Simulation summary

We ran transition-state theory on r2SCAN+rVV10 on the etch step (*O)3SiF + Cl(g) → (*O)2SiClF + *O• (Cl• breaking the Si-O back bond, from the Si side) on a-SiO₂ with 4.1 F/nm² (at a site where one Si atom starts bonded to F at 1.56, O at 1.61, O at 1.62, O at 1.63 Å, 1.45 nm² cell) (remark: this method missed its lab check on barriers; one patch of a glass that a learned potential made; one site of one small amorphous model; semilocal DFT tends to lower or remove radicals' barriers; the surface is metastable, as it has a lower form; without the halogen atom's spin-orbit coupling) and found that its log10 of the pseudo-first-order rate constant in s⁻¹ per free site, from the gas at 1 Torr and 25 °C is -9.3, its log10 of the pseudo-first-order rate constant in s⁻¹ per free site, from the gas at 1 Torr and 250 °C is -3.7 and its log10 of the pseudo-first-order rate constant in s⁻¹ per free site, from the gas at 1 Torr and 600 °C is -0.6.
When the reaction ZnEt2 → ZnEt* + Et* (dissociative adsorption) on rutile-TiO₂(110), adsorbate-free (1.15 nm² cell) is calculated with RPBE//r2SCAN+rVV10 (remark: r2SCAN+rVV10 missed its lab check on barriers; sensitive to the slab's thickness), the Ea (relative to the adsorbed state) is 0.23 eV, the apparent barrier referenced to separated reactants is 0.77 eV, the activation energy for the back reaction is 0.41 eV and the Ea,overall (largest energy increase from any state to a later one) is 0.77 eV.
We ran rev-vdW-DF2 on r2SCAN+rVV10 geometries on one triplet O2 molecule in CaMgSi₂O₆ in the amorphous state (at one cell's lowest site, centred 2.24 Å from the nearest atom of the undisturbed glass, closest contact O to O 2.48 Å) (remark: not checked against measurements; a learned potential made the glass; the search can miss sites where the gas takes an electron or reacts) and found that its solution energy (relative to the free gas, negative if bound) is 0.42 eV.
We ran RPBE on SiC [F4̄3m, no. 216] (under a constant hydrostatic pressure of 4 GPa) and found that its length of lattice vector a is 4.371 Å. Experiment gives SiC (β, F-43m) at ambient pressure a = 4.358 Å.
When a B atom (in B2H3; bonded to 2 H and B, and to 2 Pt of the surface; one of 2 alike) of reacted B2H6 (split into B2H3 (on Pt) and 3 × H (on Pt)) on bare Pt(111) (coverage 0.94 per nm²) is calculated with PBEsol ΔSCF on r2SCAN+rVV10 geometries (remark: its lab check passed, but had no case like this; other products may be lower), the binding energy of the B 1s photoemission line (zero at the Fermi level, calibrated using one measured line) is 189.07 eV.
We ran r²SCAN on an O atom (bonded to 1 In, 1 Ga and 2 Zn; 2.88 Å from the defect) at interstitial H (charge -1; as a hydroxyl; nearest metals Zn at 2.3 Å, In at 2.5 Å, Ga at 2.8 Å, In at 3.0 Å and Zn at 3.2 Å) in amorphous multicomponent oxide with In, Ga and Zn cations in a mole ratio of 5:1:6 (remark: not checked against measurements; a learned potential made the glass; it may ionize in a larger cell; metals trap two of the electrons, and in HSE06 such forms are almost never as stable as charge +1; includes a lasting rearrangement of the glass; without the cell's charged background, about 0.2 eV higher per unit of positive charge; with the core hole its sign may differ) and found that its initial-state contribution to the O 1s binding energy shift from the average over O atoms in the defect-free film is -0.05 eV and its initial-state ΔBE(O 1s) vs. the same atom without the defect is -0.09 eV.
We ran r²SCAN on an excess chlorine atom in a-Ru₈₀P₂₀ (in one cell, at the highest saddle of the easiest endless path, with nearby atoms Ru 2.25, Ru 2.27, Ru 2.29, Ru 2.37 Å away, without zero-point energy) (remark: not checked against measurements; a site's energy may be too low, if the glass itself settled; a most stable site has a host atom moved to another place, and a lower one may have been missed; for H in metallic glasses such barriers are mostly above the measured ones; a learned potential made the glass) and found that its activation energy of the diffusion coefficient is 1.99 eV.
We ran ωB97M-V//ωB97X-D3(BJ) on the gas-phase Rh(hfac)(CO)₂ + HCl oxidative addition yielding RhH(hfac)Cl(CO)₂ (hfac: hexafluoroacetylacetonate) (remark: this method missed its lab check on activation energies) and found that its enthalpy of activation at 298 K (singlet pathway, from separated reactants) is 92.4 kJ/mol.
We ran RPBE//rev-vdW-DF2 on Cl(ads) on RhAl(110) with Al/Rh termination and 4.9 I(ads) per nm² already present (1.01 nm² cell) (remark: the same calculation in rev-vdW-DF2 missed its lab check on clean surfaces) and found that its adsorbate binding energy (negative = attractive) is -2.35 eV and its E_ads − E_ads(clean surface), positive if weaker is 0.65 eV.
When a Ge monovacancy in the vicinity of the Si₀.₇₅Ge₀.₂₅(110)/SiO₂ interface with Si₀.₇₅Ge₀.₂₅ epitaxially strained to Si (4.8 Å into the Si0.75Ge0.25 from interface 1, at a site bonded to 1 Ge + 3 Si, Fermi level at the VBM of Si0.75Ge0.25, against Ge) is calculated with r²SCAN (remark: one site in one model; not checked against measurements), the ΔHf (q = +1) is 3.74 eV and the ΔHf (q = -2) is 4.01 eV.
When gaseous ZnMe(OH) (name: hydroxo(methyl)zinc) is calculated with binary-encounter-Bethe (BEB) theory on G0W0 levels//ωB97X-D3(BJ) (remark: this method missed its lab check), the peak total electron-impact ionisation cross-section is 8.20 Å².
When an ordered alloy with Ir on 1 of 16 Cu sites in Cu [Fm-3m] (neutral Cu15Ir cell of symmetry Im-3m) is calculated with r²SCAN (remark: good to about 1 Å³), the volume change per Ir atom relative to the pure host is 3.5 Å^3.
When the reaction Ru(C6H6)(chd)* → Ru(cyclo[CH2CHCHCHCHCH])(C6H6)* + H* on Ru(10-15) precovered with 5.9 CO per nm² (1.69 nm² cell, chd: 1,3-cyclohexadiene) is calculated with optB88-vdW//rev-vdW-DF2 (remark: the same calculation in rev-vdW-DF2 missed its lab check on clean surfaces' barriers; an adsorbate's ring lies on the surface, and has nearly left its metal), the activation energy from the adsorbed reactant is 0.62 eV.
We ran r²SCAN on an O atom (bonded to 3 In and 1 Zn; 2.83 Å from the defect) at an O vacancy holding one H (charge -1; as H on metal; the missing O was bonded to 2 In and 2 Zn; nearest metals Zn at 1.8 Å, Zn at 2.0 Å, In at 2.1 Å, In at 2.6 Å and Zn at 3.8 Å) in InGaZnO₄ in the amorphous state (remark: not checked against measurements; a learned potential made the glass; it may ionize in a larger cell; metals trap two of the electrons, and in HSE06 such forms are almost never as stable as charge +1; without the cell's charged background, about 0.2 eV higher per unit of positive charge; with the core hole its sign may differ) and found that its initial-state contribution to the O 1s binding energy shift from the average over O atoms in the defect-free film is -0.14 eV and its initial-state ΔBE(O 1s) vs. the same atom without the defect is 0.35 eV.
We ran DD-r2SCAN on the O–La complex (Oᵢ–La_{Al}) in sapphire (Al₂O₃) (in its lowest form at each charge) (remark: not checked against measurements) and found that its relaxation volume ΔV_rel of the 0 charge state is 26.4 Å^3, its strain derivative of the formation energy in charge state 0 under tensile biaxial strain in the (001) plane is -933 meV/%, its strain derivative of the defect formation energy for uniaxial stress along [100] (tensile strain positive), charge state 0, minimum over defect orientations is -384 meV/% and its dE_f/dε for uniaxial stress ∥ [100] (ε > 0 in tension, q = 0, max. over orientations) is -274 meV/%.
We ran LAK on r2SCAN geometries on an O atom (neighbours Ga at 1.94 Å (which has 4 O), Ga at 1.94 Å (4 O), Zn at 2.06 Å (4 O), In at 2.25 Å (5 O); 3.15 Å from the defect) at an O vacancy holding two H (charge 0; as two H on metals; the missing O was bonded to 2 In and 2 Zn; nearest metals In at 2.0 Å, Zn at 2.1 Å, Zn at 2.2 Å, In at 2.9 Å and Ga at 3.1 Å) in amorphous multicomponent oxide with In, Ga and Zn cations in a mole ratio of 1:1:4 (remark: such values missed their lab check; a learned potential made the glass) and found that its NQCC C_Q for ¹⁷O is -2.40 MHz and its quadrupolar asymmetry is 0.54.